DFT results

Compound; System; Method; Frequency of the lowest Γ-point optical mode (negative values denote imaginary frequencies) [cm⁻¹]
β-AgMgSb; +0.75% (100) biaxial strain; CHGNet 0.3.0 (machine-learned potential); 42.58